DFT results

crystal & case & theory & remark & net s spin on the atom (in its PAW sphere) [electrons] & net p spin on the atom (in its PAW sphere) [electrons] \\
\hline
InGaZnO$_{4}$ in the amorphous phase & O atom (neighbours Ga at 1.90 Å (which has 5 O), Zn at 1.98 Å (3 O), In at 2.19 Å (4 O), In at 2.42 Å (4 O); 2.84 Å from the defect) at an O vacancy (charge +1; the missing O was bonded to 2 In, 1 Ga and 1 Zn; nearest metals Zn at 2.2 Å, In at 2.2 Å, In at 2.4 Å, Ga at 2.8 Å and Zn at 3.2 Å) & HSE06 on r²SCAN geometries & a learned potential made the glass; it may ionize in a larger cell; this form is never the stable one in HSE06 & 0.013 & 0.055 \\